PBEsol predicts that the band of the Ge-H stretch of GeH bonded to three Ge (2 modes per cell) beside the reacting site before the step H2S(g) → SH* + H* (at two bonded surface atoms (bare Ge and bare Ge)) on otherwise H-terminated Ge(110) (1.4 nm² cell) (remark: not checked against measurements) has an infrared intensity (per cell, field normal to the surface) of 29 km/mol.